[DD-r2SCANH] Na2PdH6 (space group Fm-3m), +2% uniaxial strain along [001]: computed min. direct gap = 5.949 eV
[DFT-PBEsol] cadmium(II) telluride, +2% strain applied along the [001] axis: computed min. direct gap = 0.600 eV [experiment: unstrained CdTe (sphalerite, F-43m): band gap 1.5 eV (at Γ)]
[PBE0] Y2GeBr2 (space group R-3m): computed min. direct gap = 1.673 eV
[DFT-HSE06] iridium tin telluride (IrSnTe) (space group No. 14), same cell size and shape as IrSnSe: computed min. direct gap = 1.186 eV
[DFT (LDA)] GeC2N4 (space group Pn-3m), on the lattice of SiC2N4: computed min. direct gap = 4.342 eV
[DD-r2SCANH] Si2Br (space group No. 166): computed min. direct gap = 2.539 eV
[HSE06+D3] magnesium tin oxide (MgSnO2) (space group No. 107), (100) in-plane biaxial strain of +1%: computed min. direct gap = 3.122 eV
[DFT-r2SCAN] CsBa2O6At (space group R-3): computed min. direct gap = 2.236 eV
[DFT-HSE06] Al5P3Sb2 (space group No. 160): computed min. direct gap = 1.193 eV, hole eff. mass (directional harmonic avg.) = 0.294 m0
[DFT-HSE06] indium gallium aluminum arsenide (InGa2Al2As5) (space group No. 44), same cell size and shape as InGa2Al2P5: computed min. direct gap = 1.735 eV
[DD-r2SCANH] calcium aluminum selenide (CaAl2Se4) (space group No. 97): computed min. direct gap = 4.590 eV
[TPSSh] GeAlSbSe (space group P3m1): computed min. direct gap = 1.287 eV